Calculated properties

r²SCAN+rVV10 predicts that orthorhombic SiSe$_2$(100) on a rhombohedral AgInO$_2$(11$\bar{2}$0) substrate has an interface separation energy of 0.310 J/m2, a shortest interatomic distance across the interface of 2.84 Å and an interface dipole of -0.325 eV.
r²SCAN+rVV10 predicts that bcc Li(110) on an antifluorite Rh$_2$P(110) substrate, coincidence cell 3 has an interface separation energy of 2.55 J/m2, a shortest interatomic distance across the interface of 2.35 Å and a ΔΦ (film relative to the substrate) of -1.53 eV.
r²SCAN+rVV10 predicts that Pnma PtGe(011) on Pna21 BeSiN2(100) (remark: this method failed a lab check: work of separation) has an interface separation energy of 1.78 J/m2.
r²SCAN+rVV10 gives fcc Cu(110) on a cubic ScNiBi(110) substrate (remark: this method failed a lab check: work of separation) an interface separation energy of 2.51 J/m2.